crystal	symmetry	case	method	remark	result
gallium(III) antimonide	R$\bar{3}$m	[0001] axis strained uniaxially by -1%	BEEF-vdW	-	DOS near E$_{F}$ (about ±0.2 eV) 0.051 states/eV per atom; strain-induced change in total energy 0.844 meV/atom; stress along the uniaxial loading direction (positive for tension) -0.816 GPa
FePt2Hg	P4/mmm	-	WC	-	DOS near E$_{F}$ (about ±0.2 eV) 0.655 states/eV per atom; mean carrier speed at the Fermi energy 4.399 10⁵ m/s; degree of spin polarisation around E$_{F}$ -62.07 %; highest spin magnetic moment among all atomic sites 3.102 Bohr magnetons
CSi$_{5}$	P3m1	-	DFT-PBEsol	-	DOS near E$_{F}$ (about ±0.2 eV) 0.140 states/eV per atom
AlW$_{3}$Zr$_{2}$	R$\bar{3}$m	-	DFT-PBEsol	-	DOS near E$_{F}$ (about ±0.2 eV) 0.929 states/eV per atom; Hill-averaged shear modulus G$_{H}$ 76.46 GPa; Young's modulus (Voigt–Reuss–Hill average) 202.5 GPa; C11 321.4 GPa; C12 173.3 GPa; C13 108.8 GPa
CuMo$_{3}$	Immm	using the Mo$_{3}$Ag cell parameters	hybrid DFT (HSE06)	-	DOS near E$_{F}$ (about ±0.2 eV) 0.639 states/eV per atom; mean carrier speed at the Fermi energy 4.913 10⁵ m/s
AlGaNAs	P222$_{1}$	-1% isotropic strain within the (010) plane	hybrid DFT (HSE06)	doubtful: the average over energy may be far from the value at the Fermi level itself, and can even change the other way	DOS near E$_{F}$ (about ±0.2 eV) 0.081 states/eV per atom
GaInMg$_{2}$Ba	I4mm	-	DFT (r2SCAN)	-	DOS near E$_{F}$ (about ±0.2 eV) 0.461 states/eV per atom; unscreened plasma energy averaged over polarisation directions 4.549 eV; bare in-plane plasma frequency ω$_{p}$,ab 4.157 eV; c-axis Drude plasma frequency 5.247 eV; ρ$_{0λ}$ averaged over transport directions 17.96 10⁻¹⁶ Ω m²; bulk resistivity × MFP, basal plane 20.35 10⁻¹⁶ Ω m²
CoW	Pmma	-	LDA+SOC	-	DOS near E$_{F}$ (about ±0.2 eV) 0.843 states/eV per atom; mean carrier speed at the Fermi energy 3.712 10⁵ m/s
AlBaSr$_{2}$	P4mm	using the Sr$_{2}$CaAl cell parameters	DFT-PBEsol	-	DOS near E$_{F}$ (about ±0.2 eV) 0.932 states/eV per atom; mean carrier speed at the Fermi energy 2.550 10⁵ m/s
AlPtSi	F$\bar{4}$3m	-	TPSS	-	DOS near E$_{F}$ (about ±0.2 eV) 0.329 states/eV per atom; mean carrier speed at the Fermi energy 9.317 10⁵ m/s
MgScCuSn	F-43m	-	hybrid DFT (HSE06)	doubtful	DOS near E$_{F}$ (about ±0.2 eV) 0.338 states/eV per atom; mean carrier speed at the Fermi energy 4.779 10⁵ m/s
Ta2W3Ni	R-3m	-	HSE03+SOC	-	DOS near E$_{F}$ (about ±0.2 eV) 0.938 states/eV per atom